DFT results

crystal	symmetry	system	functional	volume [Å^3/atom]
cadmium pertechnetate (CdTc2O8)	No. 164	-	r²SCAN+rVV10	15
AgRh0.267Ga0.733O2	No. 166	random alloy	r2SCAN	12